Computed values

With SevenNet-0 (machine-learned potential), we obtain for BaSrNbZrO₆ (Pmmm) a volume of 14.5 Å³/atom.